Computed values

With r²SCAN+rVV10, we obtain for initially bare Cu2O(111), after adsorbing 9.7 HBr per nm² (1.24 nm² cell) (remark: a rebuilt layer, which a real surface needn't reach) a highest occupied state of the slab's upper half relative to the vacuum level of -5.37 eV and a LUMO level of the upper half of the slab relative to vacuum of -3.94 eV.